r2SCAN meta-GGA gives TiMo4N3 [Cmcm] a mass density of 8.61 g cm⁻³, a cohesive energy per atom of 5.91 eV/atom and a density of states at the Fermi level of 0.48 per eV per atom. r2SCAN meta-GGA gives HfTa<sub>2</sub>Nb<sub>5</sub> [P4/mmm] a mass density of 11.25 g cm⁻³, an energy relative to competing phases of 42 meV per atom, a cohesive energy per atom of 6.77 eV/atom and a density of states at the Fermi level of 1.59 per eV per atom. r²SCAN+U predicts that FeS<sub>2</sub>O<sub>6</sub> [P-1] has a mass density of 2.76 g cm⁻³ and an energy relative to competing phases of 71 meV per atom. r2SCAN meta-GGA gives LiCu<sub>2</sub>Si [Fm-3m] a mass density of 5.81 g cm⁻³, an energy relative to competing phases of 10 meV per atom, a cohesive energy per atom of 3.72 eV/atom and a density of states at the Fermi level of 0.22 per eV per atom. r2SCAN meta-GGA predicts that Hf<sub>4</sub>Te<sub>3</sub>Se<sub>5</sub> [Pm] has a mass density of 7.08 g cm⁻³ and an energy relative to competing phases of 5 meV per atom. DFT (PBEsol) predicts that Ti<sub>5</sub>In<sub>2</sub>C<sub>3</sub> [R-3m] has a mass density of 6.12 g cm⁻³, an energy relative to competing phases of 1 meV per atom and a density of states at the Fermi level of 0.30 per eV per atom. r2SCAN meta-GGA predicts that LaGaSnO5 [Pbam] has a mass density of 6.50 g cm⁻³, an energy relative to competing phases of 48 meV per atom and a cohesive energy per atom of 5.57 eV/atom. r2SCAN meta-GGA predicts that CaScZnGaAs<sub>2</sub>O<sub>2</sub> [R3m] has a mass density of 4.76 g cm⁻³, an energy relative to competing phases of 214 meV per atom and a cohesive energy per atom of 4.50 eV/atom. r2SCAN meta-GGA predicts that RbMn<sub>4</sub>O<sub>8</sub> [C2/m] has a mass density of 3.67 g cm⁻³, an energy relative to competing phases of 29 meV per atom and a cohesive energy per atom of 4.85 eV/atom. r2SCAN meta-GGA gives K3LiSi4 [Pnma] a mass density of 1.72 g cm⁻³, an energy relative to competing phases of 4 meV per atom and a cohesive energy per atom of 3.02 eV/atom. r2SCAN meta-GGA predicts that CuNi3O6 [Cmmm] has a mass density of 6.13 g cm⁻³, an energy relative to competing phases of 37 meV per atom, a cohesive energy per atom of 4.42 eV/atom and a density of states at the Fermi level of 0.16 per eV per atom. DFT (PBEsol) predicts that LiSr2AlSi2 [Ibam] has a mass density of 3.17 g cm⁻³, an energy relative to competing phases of -38 meV per atom and a density of states at the Fermi level of 0.12 per eV per atom. r2SCAN meta-GGA predicts that SrPb<sub>3</sub>Dy<sub>2</sub>Ta<sub>2</sub>O<sub>12</sub> [P2<sub>1</sub>] has a mass density of 9.09 g cm⁻³ and an energy relative to competing phases of 29 meV per atom. r2SCAN meta-GGA gives SrFe3NiP12 [R-3] a mass density of 4.77 g cm⁻³, an energy relative to competing phases of -15 meV per atom, a cohesive energy per atom of 4.12 eV/atom and a density of states at the Fermi level of 0.02 per eV per atom. r2SCAN meta-GGA gives TiOF [P4/mmm] a mass density of 4.29 g cm⁻³, an energy relative to competing phases of 0 meV per atom, a cohesive energy per atom of 6.18 eV/atom and a density of states at the Fermi level of 0.38 per eV per atom. Experimentally, TiOF (rutile, P42/mnm) has a density of 4.22 g/cm³ (X-ray density, X-ray cell). r2SCAN meta-GGA predicts that HfZrOs<sub>2</sub>Sb<sub>2</sub> [P-4m2] has a mass density of 11.69 g cm⁻³, a cohesive energy per atom of 6.01 eV/atom and a density of states at the Fermi level of 1.203 per eV per atom.